According to GGA-PBEsol, a PbSnSeTe(11-20) slab (R3m, #160) (6.6-Å-thick slab) has an IP of 4.43 eV.
At the PET-MAD-S 1.6 (machine-learned potential) level, the (110) facet of titanium dioxide(B) (7.1-Å-thick slab) shows a surface energy per unit area of 0.73 J/m2. As measured, TiO2 (rutile, P42/mnm) has a mean surface energy of 2.2 J/m² (surface enthalpy).
At the PBE+D3(BJ) level, Re3S4Cl (P-1, #2) shows a volume per atom of 20.0 Å³ per atom.
According to LDA, a Sn2CGe(11-20) slab (R3m, #160) (7.7-Å-thick slab) has an average nearest-neighbor distance of 2.252 Å, a film thickness (nucleus to nucleus) of 7.244 Å and a closest atom–atom distance of 2.090 Å.
At the GGA-PBE level, the (010) facet of auric oxide (Au2O3) (Fdd2, #43) (6.4-Å-thick slab) (remark: doubtful: it includes the strain energy of another functional's geometry) shows a surface energy per unit area of 1.22 J/m2.
According to PET-OMAD-S (machine-learned potential), SnSi2Ge3 (I-4m2, #119) has a volume per atom of 23.4 Å³ per atom.
According to r²SCAN+SOC, V_Zn (q = 0) in RbZn4As3 (P4/mmm, #123) (pure-element reservoirs, 32-atom supercell) (remark: doubtful: it includes the strain energy of another functional's geometry) has a formation energy of 1.09 eV.
According to GGA-PBE, Sb_Hg in CdHgSSe (R3m, #160) (-3% biaxial strain in the (0001) plane (indexed on the ordered cell), 1 in 7) has a calculated maximum bandgap in the neighbourhood of the Fermi energy of 0.622 eV and a calculated HOMO-LUMO energy gap ΔEHL of 0.000 eV.
According to SevenNet-0+D3(BJ) (machine-learned potential), As_Se (site 4 of 4) in Hf2ZrS2Se4 (Cm, #8) (1 in every 12 substituted) has a substitutional energy of 1.67 eV.
According to r²SCAN, the (11-20) surface of VC (P-6m2) (8.4 Å film) has a N(E) within ~0.2 eV of EF of 0.626 states/eV per atom, a degree of spin polarisation around EF of -15.40 % and a largest single-site spin moment (m_max) of 0.805 μ_B.
According to GGA-PBE, the (100) surface of HfNi2GaAs (I4mm) (5.7 Å film) has a calculated band-gap energy of 0.00 eV.
According to PET-OMat-S (machine-learned potential), V_Hf (q = 0) in HfPtSe2Te2 (P3m1, #156) (pure-element reservoirs, 24-atom supercell) (remark: doubtful: it includes the strain energy of another functional's geometry) has a formation energy of 4.21 eV.
According to r²SCAN, a Cu2GaAlO4(10-10) slab (P-3m1, #164) (10.1-Å-thick slab) has an EA of 3.76 eV.
At the GGA-PBEsol level, a freestanding sheet of SnScSbTe4 shows an E_f of -0.52 eV/atom.
According to SCAN, ordered GaSb0.5P0.5 (P-4m2, #115) has a ΔH_mix relative to GaSb (F-43m) and GaP (F-43m) of 80.68 meV per atom.
According to PW91, B20 CoSi (P213) has a calculated HOMO-LUMO energy gap ΔEHL of 0.000 eV.